Calculated properties

With DFT (r2SCAN), we obtain for Y6Zn5Ge [Cmmm] a calculated band gap of 0.00 eV.

With hybrid DFT (HSE06), we obtain for NaBrCl3 [P1] a calculated band gap of 3.31 eV.

With hybrid DFT (HSE06), we obtain for Li2IBr [P3m1] a calculated band gap of 5.17 eV.

Calculations on LaIn2Bi3 [Cmmm] with hybrid DFT (HSE06) yield a calculated band gap of 0.00 eV.

With hybrid DFT (HSE06), we obtain for Sr2CdIrO6 [C2/m] a calculated band gap of 2.00 eV.

In the lab, Sr2FeNbO6 (Fm-3m) shows a band gap of 2.06 eV (cubic double perovskite). Calculations on Sr2FeNbO6 [Fm-3m] with hybrid DFT (HSE06) yield a calculated band gap of 3.51 eV.

With hybrid DFT (HSE06), we obtain for Na2Ga2Te3S [C2] a calculated band gap of 2.61 eV.

With hybrid DFT (HSE06), we obtain for RbCuPuCl5 [C2/c] a calculated band gap of 2.85 eV.

With DFT (r2SCAN), we obtain for LaAgSn2 [P4/nmm] a calculated band gap of 0.00 eV.

With hybrid DFT (HSE06), we obtain for KB4O6F [Cc] a calculated band gap of 7.97 eV.

With hybrid DFT (HSE06), we obtain for TlBaTeBr [R-3m] a calculated band gap of 2.35 eV.

With hybrid DFT (HSE06), we obtain for NiPd3 [Cmcm] a calculated band gap of 0.00 eV.

Calculations on HgNi2Br6 [P-31m] with hybrid DFT (HSE06) yield a calculated band gap of 3.36 eV.

With hybrid DFT (HSE06), we obtain for LaSnSbO6 [P312] a calculated band gap of 5.04 eV.

Calculations on Ti4CuAlC2 [P-6m2] with DFT (r2SCAN) yield a calculated band gap of 0.00 eV.

With hybrid DFT (HSE06), we obtain for Rb2SrCaF6 [P2_1/c] a calculated band gap of 8.56 eV.

With hybrid DFT (HSE06), we obtain for BaPd2O3 [I4_1/amd] a calculated band gap of 2.76 eV.

With r2SCAN+rVV10, we obtain for Tl2PaTe3 [C2/m] a calculated band gap of 0.85 eV.

With DFT (r2SCAN), we obtain for ErFe6Sn6 [Cmcm] (remark: 4f levels left out) a calculated band gap of 0.00 eV.

With hybrid DFT (HSE06), we obtain for double perovskite Ca2ScOsO6 a calculated band gap of 2.11 eV.

With hybrid DFT (HSE06), we obtain for Ba5Gd8Zn4O21 [I4/m] a calculated band gap of 4.74 eV.

In the lab, C (diamond, Fd-3m) shows a band gap of 5.5 eV (300 K). With hybrid DFT (HSE06), we obtain for C [Immm] a calculated band gap of 1.36 eV.

With DFT (r2SCAN), we obtain for Ru2ZnB2 [Cmmm] a calculated band gap of 0.00 eV.

Calculations on Cs2Ce2Se5 [Cmce] with r2SCAN+rVV10 yield a calculated band gap of 0.52 eV.